NiAl [Pm-3m], randomly placed interstitial N atoms, 11.8 per 100 lattice sites
functional: r²SCAN on PBEsol geometries
density of states at the Fermi level: 0.34 states/(eV atom)